First-principles data

Formula & Symmetry & Case & Method & Remark & Result \\
\hline
gaseous Ru(allyl)Br(CO) & - & name: (allyl)bromo(carbonyl)ruthenium & ωB97M-V//ωB97X-D3(BJ) & - & Ru 4d share of the orbital emptied by vertical ionization 76 %; Br 4p share of the orbital emptied by vertical ionization 8 %; C 2p share of the orbital emptied by vertical ionization 7 %; Ru 5s share of the orbital emptied by vertical ionization 6 %; root-mean-square radius of the orbital emptied by vertical ionization 1.4 Å \\
gas-phase dissociative electron attachment e⁻ + TaCl5(thf) → TaCl4(thf)⁻ + Cl & - & thf: tetrahydrofuran & B2GP-PLYP-D3(BJ)//ωB97X-D3(BJ) & not checked against measurements & thermochemical threshold energy at 0 K 2.55 eV \\
Si(100)(2×1) with 0.5 ML NH$_{2}$ and 0.5 ML H paired on each dimer, with NH$_{2}$ confined to one side of the row & - & surface Si atom (bonded to N and 2 Si, and to O of the adsorbate; 1.5 Å below the adsorbate-free surface's top heavy atom) beside reacted acetylacetone (enol) (inserted into a surface Si-Si bond), θ = 0.85 nm⁻² & HSE06 ΔSCF on r2SCAN+rVV10 geometries & other products may be lower & core-level Si 2p3/2 binding energy (from the vacuum level of the adsorbate-free surface, calibrated to one measured line) 104.83 eV; core-level Si 2p3/2 binding-energy shift (relative to the substrate's own line) 1.47 eV \\
near-interfacial V_O defect containing 2 added H atoms, a-Al$_{2}$O$_{3}$ on a-InGaZnO$_{4}$ & - & z = 6.6 Å into amorphous InGaZnO$_{4}$, with z = 0 at interface 2 & TASK & one site in one model; shallow levels aren't counted; the passivant doesn't stay bonded at the defect; a nearby site is lower; a lower state of another sort isn't counted; includes a wider rearrangement of the stack & stable charge with the Fermi level at the VBM of amorphous InGaZnO4 4 e; stable charge with the Fermi level at the CBM of amorphous InGaZnO4 2 e \\
CH$_{3}$CH(CH$_{3}$)C(CH$_{3}$)CH$_{3}$* on mixed Ru/Si-terminated RuSi(110) (CsCl structure) & - & - & r2SCAN+rVV10//rev-vdW-DF2 & the same calculation in rev-vdW-DF2 missed its lab check & formation energy (against CH4(g) and H2(g)) 3.89 eV \\
low-density amorphous InGaZnO$_{4}$ (5.24 g/cm³) & - & O atom (bonded to 2 Ga and 1 Zn; 3.34 Å from the defect) at an O vacancy (charge 0; the missing O was bonded to 2 Ga and 1 Zn; nearest metals Ga at 1.4 Å, Ga at 1.6 Å, Zn at 2.2 Å, Ga at 3.3 Å and In at 3.3 Å) & LAK on r2SCAN geometries & such values missed their lab check; a learned potential made the glass & quadrupole coupling C_Q of ¹⁷O 3.65 MHz \\
amorphous In-Ga-Zn oxide (In:Ga:Zn = 2:1:1) & - & O atom (neighbours Ga at 1.88 Å (which has 2 O), Zn at 2.04 Å (4 O), Zn at 2.19 Å (5 O), In at 2.29 Å (6 O); 3.13 Å from the defect) at an O vacancy holding one H (charge 0; as H on metal; the missing O was bonded to 1 In, 1 Ga and 1 Zn; nearest metals Zn at 2.0 Å, Ga at 2.2 Å, In at 2.2 Å, Ga at 3.0 Å and Zn at 3.5 Å) & HSE06 on r2SCAN geometries & not checked against measurements; a learned potential made the glass; the structure isn't a minimum in HSE06; it may ionize in a larger cell; this form is never the stable one in HSE06 & isotropic ¹⁷O hyperfine coupling -76.0 MHz; principal ¹⁷O hyperfine value (smallest in size) -57.0 MHz; principal ¹⁷O hyperfine value (middle in size) -58.0 MHz; principal ¹⁷O hyperfine value (largest in size) -113 MHz \\
Y$_{3}$Tl$_{5}$ & Cmcm & r2SCAN cell and atomic positions, with c > a > b & PBEsol + Boltzmann transport with a constant mean free path & not checked against measurements & transverse orbital magnetoresistance Δρ/ρ (averaged over three axes, with field times mean free path at 100 T nm) 4.6 %; transverse orbital magnetoresistance Δρ/ρ (averaged over three axes, with field times mean free path at 1000 T nm) 77 %; longitudinal orbital magnetoresistance Δρ/ρ (averaged over three axes, with field times mean free path at 100 T nm) 1.9 %; longitudinal orbital magnetoresistance Δρ/ρ (averaged over three axes, with field times mean free path at 1000 T nm) 22 % \\
amorphous Ga-Zn oxide (Ga:Zn = 1:2) & - & Zn atom (bonded to 4 O at 1.94 to 2.00 Å), defect-free, quenched sample 2 & LAK on r2SCAN geometries & such values missed their lab check; a learned potential made the glass & quadrupole coupling C_Q of ⁶⁷Zn 13.3 MHz \\
ferroelectric orthorhombic hafnia & - & Hf vacancy, μ$_{tot}$(q = -2) = 0 μB, μ$_{tot}$(q = -3) = 1 μB, q = -2 in a metastable atomic configuration & HISS & one charge is never the lowest (negative U); this method missed its lab check & transition level above valence band (-2/-3) 2.18 eV; transition level below conduction band (-2/-3) 4.79 eV \\
gas-phase dissociative ionization e⁻ + AlCl(SMe) → Al(SMe)⁺ + Cl + 2 e⁻ & - & - & PBE0-D3(BJ)//ωB97X-D3(BJ) & not checked against measurements & thermochemical threshold energy at 0 K 11.55 eV \\
NH$_{2}$/NH-terminated amorphous Si$_{3}$N$_{4}$ (4.3 NH$_{2}$/nm², 4.3 NH/nm²) & - & tricarbonyl(cycloheptatriene)molybdenum adsorbed on a full inhibitor layer of acetylacetone (enol) (bound by Hacac + NH2* → C5H7O2* + NH3; 3.4 per nm²), 1.16 nm² supercell, gas pressure 10 Pa & transition-state theory on ωB97M-V//r2SCAN+rVV10 & not checked against measurements; one patch of a glass that a learned potential made; the slab has a lower form; with estimated vibrations & log10 of the equilibrium fractional coverage by the intact molecule, ignoring reactions (250 °C) -8.3 \\
H-covered Si(001)-2×1 & - & reaction BH3(g) + H* → BH2* + H2(g) (exchange with a surface group; the two bonds swap partners) at a surface Ge atom next to Ge, 2.36 nm² cell & r2SCAN+rVV10 & not checked against measurements & reaction energy (from the separated reactants to the separated products) -0.28 eV \\
gaseous Me-amd & - & name: the neutral radical of the N,N'-dimethylacetamidinato ligand & binary-encounter-Bethe (BEB) theory on Hartree-Fock orbitals with an ωB97M-V threshold & - & peak total electron-impact ionization cross section 13.5 Å² \\
molybdenum phosphide (MoP) & P$\bar{6}$m2 & free-standing 1.11 nm thick (0001) film, 7-atomic-layer slab, Mo termination on both surfaces, ordered N overlayer adsorbed on the upper one at a coverage of 5.5 atoms/nm² & r2SCAN & - & density of states at the Fermi level (per atom of the conductor) 0.642 states/(eV atom) \\
H loss from SiH$_{4}$* to form SiH$_{3}$* and H* on the Si-terminated (111) facet of C54-type TiSi$_{2}$ already bearing 8.8 Br adatoms per nm² & - & 1.36 nm² surface supercell & r2SCAN+rVV10//rev-vdW-DF2 & the same calculation in rev-vdW-DF2 missed its lab check on clean surfaces' barriers; the surface itself rearranges; an adsorbed state may be short-lived; the layer has a lower arrangement that the search missed; the barrier may be too high, as the path starts above the reactants' lowest state; counts from the reactant's rearranged layer; the top may be too high, as its layer is in a higher form than the reactant's; the search may have missed a lower arrangement of the layer; may include a further rebuilding of the surface; the layer is metastable & reverse activation barrier from the separately adsorbed products 0.74 eV \\